According to GLLB-SC, PbCdSeTe [P3m1] has a hole effective mass (harmonic mean over directions) of 0.407 m_e.
At the PBEsol+D3(BJ) level, Si2GeO6 [C222, orthorhombic] (at a pressure of 10 GPa) (remark: doubtful: it relaxed to a cell whose proportions differ from the given one's by over 8%) shows a calculated min. direct gap of 4.575 eV.
At the PBEsol level, Ga2AlP3 [Cmc21, orthorhombic] shows a hole effective mass (harmonic mean over directions) of 0.310 m_e.
At the MACE-MPA-0+D3(BJ) (machine-learned potential) level, AlBiO3 [R-3, rhombohedral] ((0001) plane strained biaxially by +2.4%) shows a strain energy Es of 8.200 meV atom⁻¹ and a mean in-plane stress σ∥ (positive = tensile) of 4.098 GPa.